Within DFT (r2SCAN), interstitial Cu in diamond cubic Si [Fd-3m] (charge +1) (remark: rough, as an atom is too loosely held to be harmonic) is found to have a stretching force constant between Cu and Si (the 4 nearest Si) of 3.0 eV/Å² and a stretching force constant between Cu and Si (the 5th to 10th nearest Si) of 0.7 eV/Å².